{"formula": "low-density a-InGaZnO₄ model with ρ = 5.24 g·cm⁻³", "case": "O atom (bonded to 1 In, 1 Ga and 1 Zn at 1.82 to 2.11 Å) (the lower in coupling of 2 such), pristine structure from quench run 1", "xc": "r2SCAN with semicore states", "remark": "such values missed their lab check; a learned potential made the glass", "¹⁷O C_Q [MHz]": 4.60}